Computed values

CaCuIr (Imma)
functional: r2SCAN meta-GGA
density: 9.612 g/cm³
mean NN distance: 2.761 Å
unit-cell parameter a: 5.206 Å
b-axis lattice constant: 5.270 Å
lattice parameter c: 7.451 Å
average Cu-site bond length (12 nearest neighbors): 2.853 Å

Ti4AlSiC2 (P-6m2)
functional: rSCAN
DOS near E$_F$ (about ±0.2 eV): 0.380 states/eV per atom

BiGa$_4$P$_3$ (R3m)
functional: DFT-LDA
remark: doubtful: it includes the strain energy of another functional's geometry
E$_f$: -0.19 eV per atom

B$_2$GaRh$_2$ (I4/mmm)
functional: HISS+SOC
DOS near E$_F$ (about ±0.2 eV): 0.224 states/eV per atom